Calculated properties

r²SCAN run on Zr₃Hf₃GeSi₂ (P6̄2m, no. 189) finished: calculated E_gap = 0.00 eV
HSE06 run on Au4SnGeSb2 (Cmmm) finished: calculated E_gap = 0.00 eV
r²SCAN run on ordered MgS₀.₅Te₀.₅ (P4̄m2, no. 115) finished: calculated E_gap = 2.18 eV
WC run on ramsdellite TiO2 (Pnma), -2.4% uniaxial strain along [001] finished: calculated E_gap = 2.54 eV; vs observed: unstrained TiO2 (phase not stated): band gap 3.2 eV (bulk)
SCAN+rVV10 run on C₁₈H₁₀Br₂N₂O₄ (P2₁/c, no. 14), at 1 GPa (remark: doubtful: the cell's symmetry or starting geometry may have kept it from a lower structure) finished: calculated E_gap = 0.00 eV
HSE06 run on ordered Sc₀.₂₅Al₀.₇₅N (R3m, no. 160), on the lattice of GaAl3N4 finished: calculated E_gap = 4.35 eV
HSE03 run on UCu₂P₂O₁₀ (C2/m, no. 12), +3% biaxial strain in the (010) plane, other dimensions held finished: calculated E_gap = 3.38 eV
evGW0@r2SCAN run on Se2I (C2/m) finished: calculated E_gap = 1.03 eV
GAM run on ordered Mg₀.₅Hg₀.₅PbAs₂ (I4̄, no. 82), on the lattice of MgHgSn2As4 finished: calculated E_gap = 0.00 eV
r²SCAN run on BaLuP₂O₈ (P3̄m1, no. 164), +2% biaxial strain in the (0001) plane, other dimensions held finished: calculated E_gap = 0.00 eV
HSE06 run on NaScS₂ (P6₃/mmc, no. 194) finished: calculated E_gap = 2.67 eV
HSE06 run on Ga3Al3P4N2 (P3m1), -3.6% biaxial strain in the (11-20) plane finished: calculated E_gap = 0.62 eV
evGW0@r2SCAN run on SnBi2PbO6 (R3), on the lattice of FeBi2PbO6 finished: calculated E_gap = 2.30 eV
GLLB-SC run on SrTi3O7 (P21/m), +1% uniaxial strain along [100] finished: calculated E_gap = 4.36 eV
HSE06 run on FePt₃Ni₂ (P1̄, no. 2), C2/m order finished: calculated E_gap = 0.00 eV
HSE06 run on potassium uranate (K₂UO₄) (I4/mmm, no. 139), +2% biaxial strain in the (100) plane finished: calculated E_gap = 3.91 eV